Calculated properties

A (010) slab of AlGaIn₂As₄ (#8) (6.3 Å thick layer) was studied in PBE, where its ionization energy equals 5.05 eV.

Within r2SCAN+rVV10, MoTiN₂ (#187) is found to have a theoretical band gap of 0.00 eV.

RhCuAl4 (I422) was studied in PBEsol (remark: doubtful: it includes the strain energy of another functional's geometry), where its energy of formation equals -0.40 eV/atom.

Within PBEsol, YSc3Al2N6 (Pmm2) is found to have a volume of 10.9 Å³/atom.

Within PBE0@PBE, SnO₂ (#155) is found to have a theoretical band gap of 4.54 eV. Experimentally, SnO2 (tetragonal, P42/mnm) has a band gap of 3.6 eV.

Within SevenNet-0 (machine-learned potential), a neutral molybdenum vacancy (next to 4 S and 2 Se) in Mo₃WS₅Se₃ (#6) (24 atoms per supercell, pure elements as reference) (remark: doubtful: it includes the strain energy of another functional's geometry) is found to have a defect formation energy of 4.75 eV.

A neutral lanthanum vacancy (site 2 of 2) in La₂SrP₂Cl₂ (#9) (28 atoms per supercell, pure elements as reference) was studied in PBEsol, where its defect formation energy equals 4.01 eV.

A (100) slab of NiHfSi₂ (#31) (5.8 Å thick layer) was studied in PBE, where its mean distance to the nearest neighbour equals 2.452 Å, its distance between the film's outermost nuclei equals 4.173 Å and its shortest distance between two atoms equals 2.316 Å.

Within PBEsol, CdBe₅ (#155) (remark: doubtful: the cell and its end members may not have kept one structure) is found to have an energy of mixing from Be and Cd in the P63/mmc structure of 295.0 meV/atom.

Within PET-OMAD-S+D3(BJ) (machine-learned potential), a sheet of Al8Te4SeS3 (remark: doubtful: the cell and its end members may not have kept one structure) is found to have an energy of mixing from Al2TeSe and Al2TeS as such sheets of -0.926 meV/atom.

A neutral tantalum self-interstitial in NbTaC (#156) (27 atoms per supercell, pure elements as reference) was studied in r2SCAN (remark: doubtful: it includes the strain energy of another functional's geometry), where its defect formation energy equals 8.25 eV.

Within MACE-MPA-0 (machine-learned potential), neutral oxygen at an interstitial site in wurtzite SnC (#186) (36-atom cell, Sn-rich growth conditions) is found to have a defect formation energy of -0.57 eV.

A neutral palladium vacancy in AuPd (#166) (32-atom cell, Au-rich growth conditions) was studied in optB88-vdW (remark: doubtful: it includes the strain energy of another functional's geometry), where its defect formation energy equals 1.17 eV.

Within PBEsol, a (010) slab of AuPtLa₂ (#38) (7.9 Å thick layer) is found to have a work function of 3.02 eV.

Within MACE-MPA-0+D3(BJ) (machine-learned potential), HfGeO₄ (#11) is found to have a shear modulus (Hill average) of 42.21 GPa, a Young's modulus (Hill average) of 109.7 GPa, a highest zone-centre vibration of the computed cell of 849.2 cm⁻¹, a Poisson's ratio (Hill average) of 0.299, a longitudinal speed of sound in a polycrystal of 4.356 km/s and a transverse speed of sound in a polycrystal of 2.332 km/s.

Within GLLB-SC, CdSb-type ZnAs is found to have a theoretical smallest direct gap of 0.887 eV.